PBEsol ΔSCF on r²SCAN+rVV10 geometries gives a C atom (in C8H18N2Ni; bonded to H, N and 2 C; one of 2 alike) of the adsorbed product of the step Si-H* + Ni(iPr-amd)2 → Si-Ni(iPr-amd)* + HiPr-amd (iPr-amd = N,N'-diisopropylacetamidinato) on H-terminated Si(100)-(2×1) (one H per dimer atom) (adsorbate coverage of 0.85 per nm²) (remark: not checked against measurements; the product may have lower forms) a core-level C 1s binding-energy shift (relative to C bonded to 4 H in gaseous CH4) of -0.22 eV. HSE06 on r²SCAN geometries predicts that an O atom (bonded to 2 In and 2 Zn; 2.29 Å from the defect) at interstitial H (charge +1; as a hydroxyl; nearest metals Zn at 2.4 Å, Zn at 2.4 Å, Zn at 2.5 Å, Zn at 2.6 Å and In at 2.8 Å) in a-In-Zn-O (cation ratio In:Zn = 1:2) (remark: such values missed their lab check; a learned potential made the glass) has a quadrupole coupling C_Q of ¹⁷O of 1.77 MHz. DD-PBE0 on HSE06 geometries predicts that Ir in an interstitial position (Ir$_{\mathrm{i}}$) in α-aluminium oxide (spin-1/2 center with charge -2 and roughly C1 symmetry) (remark: a lower, rearranged state exists) has a net spin on all the Al atoms of 0.03 electrons, a net spin on all the Ir atoms of 0.68 electrons and a net spin on all the O atoms of 0.29 electrons. ωB97M-V/SMD//B3LYP-D4 gives F⁻-induced Al–O bond scission in the Al2O3 model cluster AlCl2(H2O)-OAl(OH)2(H2O) in water (extra explicit waters: 3, etchant: 1 M, path: new group binds to the metal first) (remark: this method missed its lab check; the change with temperature is unreliable; the metal has fewer neighbors than in many solids, so may react far more easily than its film; the metal may hold too few waters; ωB97M-V's barriers on metals are below measured ones; forms with a further bridge, which can be much lower, were left out) a Gibbs energy barrier at 80 °C (largest rise from the reactants or any minimum reached first) of 49.4 kJ/mol and a log10 of the Eyring rate per bond in s⁻¹ (80 °C, 1 mol/L of etchant) of 5.6. r²SCAN+rVV10 predicts that the etch step Cl2(g) → Cl (on 1 Hf and 1 O) + Cl (on 1 Hf), with the surface's Hf-O parted (Cl2 breaking its Cl-Cl bond) on unmodified ($\bar{1}$11) face of monoclinic-phase HfO$_{2}$ (1.31 nm² surface cell) (remark: not checked against measurements) has an adsorption energy before reaction (negative if bound) of -0.76 eV and a reaction energy (from the separated reactants to the product) of -1.04 eV. r2SCAN predicts that the C–vacancy complex (C$_{\mathrm{Si}}$–V$_{\mathrm{O}}$) in α-quartz silicon dioxide [P3$_{2}$21, trigonal] (net spin moment: 1 μB for charge +1, 0 μB for charge 0, metastable defect configuration for charge +1) (remark: one charge is never the lowest (negative U); one vibration describes it poorly; such values missed their lab check) has an effective phonon energy (charge +1, along the +1/0 configuration coordinate) of 21 meV, a Huang Rhys factor (charge 0, from the geometry of charge +1) of 79, an effective phonon energy (charge 0, along the +1/0 configuration coordinate) of 35 meV and an emission width at 0 K (electron capture at charge +1) of 0.51 eV. r²SCAN+rVV10 predicts that a superlattice of alternating (111) layers of perovskite CaTiO$_{3}$ and CaHfO$_{3}$ (alternating 1 and 1 cation layers, zero stress, space group P21/c, pseudocubic axes with a ≤ b ≤ c) (remark: not checked against measurements) has a lattice constant a of 3.887 Å, a lattice constant b of 3.899 Å, a lattice constant c of 3.899 Å, a volume per formula unit of 59.08 Å³, a mean bond angle at the anions that join octahedra of 149.8 degrees and a largest deviation of a cell angle from 90° of 1.5 degrees. HSE06 predicts that the vacancy–H complex (V$_{\mathrm{Y}}$–H$_{\mathrm{i}}$) in cubic yttrium(III) oxide (charge -1, spin 1/2, on the Y site with 6 O at a mean 2.28 Å, about C1 symmetry, nucleus: O with 3 Y at 2.19 to 2.21 Å and 1 H at 2.34 Å, 3.16 Å from the atom with the most spin) (remark: this charge is never the stable one) has a principal ¹⁷O hyperfine value (smallest in size) of -0.07 MHz, a principal ¹⁷O hyperfine value (middle in size) of -0.23 MHz, a principal ¹⁷O hyperfine value (largest in size) of -13.4 MHz and a core-polarization part of the isotropic ¹⁷O hyperfine coupling of 3.68 MHz. HSE06 on r²SCAN geometries predicts that an excess Zn atom in non-crystalline MgSiO$_{3}$ (defect charge +2, ensemble average over cells) (remark: not checked against measurements; a learned potential made the glass; a lower path may be missing) has a barrier to migrate 10 Å from its lowest site of 2.59 eV. TASK predicts that near-interfacial O_i defect in an a-HfO$_{2}$/a-In$_{2}$O$_{3}$ stack (5.0 Å from interface 2 in a-In$_{2}$O$_{3}$, coordinated by 2 In and 1 O in the +2 charge state and by 3 In in the -2 charge state) (remark: one site in one model; the glass itself may hold the carrier; includes a wider rearrangement of the stack; the defect moves or rebonds away from this site; not converged with the cell's size; its depth differs with its charge; the same calculation in HSE06 missed its lab check) has a transition level above valence band of amorphous In2O3 (+2/0) of 0.63 eV. RPBE on rescaled r²SCAN geometries gives a freestanding 1.34-nm-thick (0001)-oriented thin film of Re (rhenium) [P6$_{3}$/mmc, hexagonal] (6-layer slab at 300 K, current in the [11$\bar{2}$0] direction) (remark: not checked against measurements) a ballistic conductance per width (Fermi level shifted by -0.2 eV) of 24.8 G₀/nm, a ballistic conductance per width (Fermi level shifted by -0.1 eV) of 22.5 G₀/nm, a ballistic conductance per width (Fermi level shifted by +0.1 eV) of 18.0 G₀/nm and a ballistic conductance per width (Fermi level shifted by +0.2 eV) of 16.0 G₀/nm. HSE06 ΔSCF predicts that an O atom (bonded to 1 H at 1.00 Å, 1 Zn at 1.99 Å and 1 In at 2.08 Å; bonded to the added H; 2.1 Å into the amorphous InGaZn4O7 from the interface) at N on O's site with added H (charge +6; 4.0 Å into the amorphous InGaZn4O7 from the interface) in a stack of amorphous HfO2 on amorphous InGaZn4O7 (remark: atoms' shifts narrowly missed their lab check; one small model of the interface; includes a wider rearrangement of the stack; an unsure alignment; atoms move off their sites) has a core-level O 1s binding-energy shift (relative to the mean line inside the amorphous InGaZn4O7 without the defect) of 1.45 eV. HSE06 gives the N–H complex (N$_{\mathrm{O}}$–H$_{\mathrm{i}}$) in bixbyite indium sesquioxide (net spin moment: 1 μB for charge +3, 0 μB for charge +2, metastable defect configuration for charge +2) (remark: it has rearranged away from the named sites; one charge is never the lowest (negative U); a lower electronic state was found; the pair isn't bound at some charges; the host also self-traps holes; such barriers missed their lab check, and real ones can be far lower) a classical capture barrier from the configuration-coordinate curves (hole capture at charge +2) of 0.00 eV and a Marcus capture barrier (hole capture at charge +2) of 0.00 eV. r²SCAN with half a core hole gives an O atom (neighbours Zn at 1.88 Å (which has 4 O), In at 2.09 Å (5 O), In at 2.09 Å (6 O)) in amorphous InGaZnO4 (cooled at 3 K/ps) (defect-free, quenched sample 8, 1 eV broadening, energy scale calibrated to ZnO's measured peak) (remark: such values missed their lab check; a learned potential made the glass) an onset of the O K-edge absorption (where the cross-section reaches 0.25 Mb) of 531.23 eV, a centroid of the O K-edge absorption (over 528 to 548 eV) of 538.37 eV, a peak energy of the O K-edge absorption (1st of 4 peaks) of 532.8 eV, a peak energy of the O K-edge absorption (2nd of 4 peaks) of 534.9 eV, a peak energy of the O K-edge absorption (3rd of 4 peaks) of 538.1 eV and a peak energy of the O K-edge absorption (4th of 4 peaks) of 539.8 eV. LAK with a full core hole on r²SCAN geometries predicts that an O atom (neighbours Zn at 1.89 Å (which has 3 O), In at 2.20 Å (6 O), In at 2.23 Å (6 O), In at 2.25 Å (6 O)) in amorphous In-Ga-Zn oxide (In:Ga:Zn = 3:1:1) (defect-free, quenched sample 5, 1 eV broadening, energy scale calibrated to ZnO's measured peak) (remark: such values missed their lab check; a learned potential made the glass) has an onset of the O K-edge absorption (where the cross-section reaches 0.25 Mb) of 532.20 eV, a centroid of the O K-edge absorption (over 528 to 548 eV) of 537.79 eV, a peak energy of the O K-edge absorption (1st of 2 peaks) of 534.3 eV and a peak energy of the O K-edge absorption (2nd of 2 peaks) of 538.5 eV. HSE06 on r²SCAN geometries predicts that an O atom (bonded to 2 Ga and 1 Zn; 2.89 Å from the defect) at an O vacancy holding one H (charge +1; as H on metal; the missing O was bonded to 2 Ga and 1 Zn; nearest metals Ga at 1.8 Å, Zn at 2.1 Å, Ga at 2.8 Å, Zn at 2.9 Å and Ga at 3.2 Å) in a-Ga-Zn-O (cation ratio Ga:Zn = 1:1) (remark: such values missed their lab check; a learned potential made the glass) has a quadrupole coupling C_Q of ¹⁷O of 5.15 MHz. r²SCAN+rVV10 gives SiH$_{2}$Cl$_{2}$ on GaN(0001) with 0.75 F per top Ga atom (molecularly adsorbed at 0.95 per nm²) (remark: not checked against measurements; the slab has an unscreened polarization field; at best metastable, as a reacted form is lower in r2SCAN+rVV10; a bond of the surface opens) an adsorption energy (negative if bound) of -1.41 eV. r²SCAN with HSE06 band edges gives Ta at the Si position (Ta$_{\mathrm{Si}}$) in zircon (ZrSiO$_{4}$) (remark: the carriers may be the host's own; a charge may not be stable; a further charge may be stable; this method missed its lab check) a lowest stable charge of -3 e. harmonic transition-state theory on rev-vdW-DF2 predicts that the reaction SiH2Cl2* → SiHCl2* + H* on Si-terminated NbSi2(10-12) precovered with 7.8 CH3 per nm² (1.53 nm² cell) (remark: this method missed its lab check on clean surfaces' barriers; the surface itself rearranges; the layer rearranges into a higher form than its reference, and a lower one may exist; may include a further rebuilding of the surface; the barrier may be far too high, as the top wasn't joined to the reactant; any barrier to entering the layer is left out; no saddle, as the path falls straight to the products) has a log10 of the reaction probability per collision from the gas (300 °C, if the layer doesn't block it) of -8.5. r²SCAN+rVV10 gives a C atom (in C2H5; bonded to 2 H and C, and to Pd of the surface) of the adsorbed product of the step ZnEt2 → ZnEt* + Et* on pristine Pd(111) (adsorbate coverage of 0.95 per nm²) (remark: the product may have lower forms) a bond length C-H of 1.09 Å, a bond length C-C of 1.51 Å, a bond length C-Pd (to the surface) of 2.04 Å and a height above the adsorbate-free surface's top heavy atom of 2.2 Å. r²SCAN on HSE06 geometries gives the Ti–vacancy complex (Ti$_{\mathrm{Mg}}$–V$_{\mathrm{Mg}}$) in MgO (magnesia) [Fm$\bar{3}$m, cubic] (charge +2, spin 1, about C2v symmetry, nucleus: O with 6 Mg at 2.08 to 2.14 Å, 2.94 Å from the atom with the most spin, mean of 2 alike) (remark: HSE06, which gave the structure, may spread the hole too far; in a test radical the isotropic part was over 25% off the all-electron value) an isotropic ¹⁷O hyperfine coupling a of -2.27 MHz and an axial ¹⁷O hyperfine coupling b (A∥ = a + 2b) of -3.48 MHz. r2SCAN gives an H atom (neighbours Ga at 1.55 Å (which has 3 O); nearest O at 2.62 and 2.77 Å) at interstitial H (charge -1; as H on metal; nearest metals Ga at 1.6 Å, Ga at 2.9 Å, In at 3.4 Å, In at 3.4 Å and Ga at 3.5 Å) in a-In-Ga-O (cation ratio In:Ga = 1:5) (remark: such values missed their lab check, which had only other elements; a learned potential made the glass; usually not the lowest form at this charge) a quadrupole coupling C_Q of ²H of 0.078 MHz and a field-gradient asymmetry η of 0.01. r²SCAN ΔSCF on r²SCAN+rVV10 geometries gives a C atom (in C2H6N; bonded to 3 H and N; one of 2 alike) of the adsorbed product of the step SiH(NMe2)3 → SiH(NMe2)2* + NMe2* on clean (100) surface of TiN (adsorbate coverage of 0.86 per nm²) (remark: not checked against measurements; the program warned about the relaxation's electronic state; the product may have lower forms) an initial-state part of the C 1s shift (relative to C bonded to 3 H and N in gaseous SiH(NMe2)3, after adding the adsorbate-free surface's work function) of -0.33 eV. PBEsol gives the band of the wag of NH2 bonded to Hf and Si (the lower in wavenumber of 2 such; one mode per cell) at the reacting site after the step N-H* + N-Hf(NH2)3* → (N)2Hf(NH2)2* + NH3 (earlier: HfCl4 binds at N-H and loses Cl as HCl, then NH3 replaces the grafted group's Cl with NH2, releasing HCl (three times)) on β-Si$_{3}$N$_{4}$(0001) surface terminated with 6.0 NH$_{2}$ and 6.0 NH per nm² (cell area 1.5 nm²) (remark: not checked against measurements; the product may have lower forms; less sure, as it couples to atoms that were held) an infrared intensity (per cell, field normal to the surface) of 26 km/mol.